First-principles data

crystal & space group & system & functional & result \\
\hline
HfMg$_{2}$Zr$_{2}$ & No. 139 & - & r2SCAN meta-GGA & volume per atom 23 Å^3/atom \\
HoNi2Al5 & Immm & (121) surface, no spin & r2SCAN meta-GGA & specific surface energy 1.5 J/m^2 \\